Calculated properties

Task: estimate the HSE06 result for Ge incorporated on the Ga sublattice (Ge_{Ga}) (site 2 of 2) in Ga₃Al₂B₃P₈ (No. 16) (site fraction 1/6) (remark: doubtful).
Answer: total magnetic moment per cell 0.000 μB and maximum site-projected spin moment 0.000 μB